First-principles data

r2SCAN+rVV10 run on Cs₃GeTe₃ [C2/c] finished: bulk elastic modulus = 13 GPa
r2SCAN+rVV10 run on NpH₃CPO₅ [P1̄] finished: largest site-resolved magnetic moment = 0.77 μB, Js = 0.00 T, energy of the lowest non-ferromagnetic order relative to the ferromagnetic state = -1 meV per magnetic atom
r2SCAN+rVV10 run on zirconium boride ZrB₁₂ [Fm3̄m] finished: enthalpy of formation = -0.23 eV per atom
r2SCAN run on shandite-type Ni₃Sn₂S₂, (0001) slab, treated as non-magnetic finished: E_vac − EF = 4.71 eV